{"compound": "SnO2 (P42/mnm) doped on the O site at an atomic ratio S/(S+O) of 3.12% (1.7×10²¹ cm⁻³)", "system": "periodic array of neutral dopants, at the undoped r2SCAN lattice, site symmetry m, no spin-orbit coupling", "method": "HSE06 on r2SCAN geometries", "remark": "not checked against measurements; another form is close in energy, and other methods may prefer it", "computed mean energy of the S p level in the gap (above the valence band edge) [eV]": 0.76, "computed bottom of the S p level in the gap (above the valence band edge) [eV]": 0.72, "computed top of the S p level in the gap (above the valence band edge) [eV]": 0.79, "filling of the S p level in the gap [%]": 100, "share on S of the S p level in the gap [%]": 51}
{"compound": "monoclinic β-Ga2O3 (C2/m) with 2.78% of the O atoms replaced by S (1.6×10²¹ cm⁻³)", "system": "periodic array of neutral dopants, site beside 3 Ga (1 of them tetrahedral), at the undoped r2SCAN lattice, no spin-orbit coupling", "method": "TASK on r2SCAN geometries", "remark": "not checked against measurements; the valence band edge is ill-defined", "computed mean energy of the S p level in the gap (above the valence band edge) [eV]": 0.39, "computed bottom of the S p level in the gap (above the valence band edge) [eV]": 0.21, "computed top of the S p level in the gap (above the valence band edge) [eV]": 0.52, "filling of the S p level in the gap [%]": 100, "share on S of the S p level in the gap [%]": 32}